* Rb<sub>2</sub>N<sub>3</sub>I [P4/mbm], N-site Se (5-fold site), sublattice concentration 1/12: r²SCAN substitutional energy 1.96 eV
* CaTiNbIr2 [I-4m2], Hf substituting for Ca, 1 in 5: OFR2 (remark: doubtful: it includes the strain energy of another functional's geometry) substitutional energy 0.86 eV
* Y<sub>5</sub>S<sub>7</sub> [C2/m], S-site Se (site 2 of 4), sublattice concentration 1/21: HSE substitutional energy 0.48 eV
* magnesium tetraboride [Pnma], Mg-site Y, sublattice concentration 1/8: optB88-vdW (remark: doubtful: it includes the strain energy of another functional's geometry) substitutional energy -0.79 eV
* CrB-type scandium monosilicide [Cmcm], Sc-site Ca, sublattice concentration 1/14: r2SCAN+rVV10 (remark: doubtful: it includes the strain energy of another functional's geometry) substitutional energy 1.18 eV
* Al<sub>3</sub>GaP<sub>2</sub>As<sub>2</sub> [P-4m2], Al-site Sn (next to 4 As), sublattice concentration 1/12: PET-OMAD-S+D3(BJ) (machine-learned potential) substitutional energy 0.82 eV
* NiCo<sub>2</sub>HfSi<sub>5</sub> [P3m1], Si-site Sn (site 5 of 5), sublattice concentration 1/20: r2SCAN+rVV10 substitutional energy 1.07 eV
* Cu<sub>2</sub>SrO<sub>2</sub> [I4<sub>1</sub>/amd], Cu-site Sc, sublattice concentration 1/12: HSE substitutional energy -0.83 eV